Simulation summary

1. C32H16O6 (space group P2_1/c): HSE06+D3(BJ) (remark: doubtful: the cell isn't fully relaxed; without LO-TO splitting) highest-frequency Γ mode without LO–TO splitting 3246 cm-1
2. Sn4TiSe8Te2 (space group P3m1): rev-vdW-DF2 heat of formation -0.41 eV/atom
3. MnCu14Sn (space group P4/mmm): HSE06 density of states N(E) averaged over approximately E_F ± 0.4 eV 0.230 states/eV per atom, spin polarization P close to the Fermi level 1.25 %, highest spin moment of any atom 4.443 Bohr magnetons
4. Ru5Ni3 (space group Cmmm): PBEsol density of states N(E) averaged over approximately E_F ± 0.2 eV 1.259 states/eV per atom
5. Sc8C2N2Se3S (space group C2/m), -4.5% (001) biaxial strain: r2SCAN maximum first-shell N–neighbour separation r_max 2.288 Å, ε_zz (z normal to the (001) plane) 2.465 %
6. SnGeSi2O8 (space group P3): optB88-vdW effective mass of electrons 1.14 mₑ
7. Al2WO6 (space group P-31m): RPA@r2SCAN heat of formation -2.80 eV/atom
8. Pt12AlSi3 (space group P4/mmm): HSE06 calculated band gap 0.00 eV
9. ordered Ge1.25Si1.75C (space group Pm): PBEsol heat of formation 0.33 eV/atom
10. Al4TeSeS2 (space group P1): rev-vdW-DF2 calculated band gap 1.24 eV
11. MnTiVTe4 (space group Cm): r2SCAN (remark: not the ground state; doubtful: it includes the strain energy of another functional's geometry) heat of formation -0.55 eV/atom
12. Hg6Se4TeS (space group C222): PBEsol volume 29.3 Å³ per atom
13. ordered AlAs0.8Sb0.2 (space group I-4), +0.75% axial strain in the [001] direction: PBEsol volume 24.1 Å³ per atom
14. NbZr3SnO10 (space group R3m): PBEsol heat of formation -2.93 eV/atom
15. Na2Ba2UO2S4 (space group P-1), +1.5% (001) biaxial strain: r2SCAN wavenumber of the lowest-lying optical phonon at the Brillouin zone centre (negative if imaginary) 75.13 cm-1, average electronic part of the relative permittivity 4.645, direction-averaged n(0) 2.155
16. Ti5Ni4Pt (space group P4/mmm): PBEsol (remark: without LO-TO splitting) highest-frequency Γ mode without LO–TO splitting 266 cm-1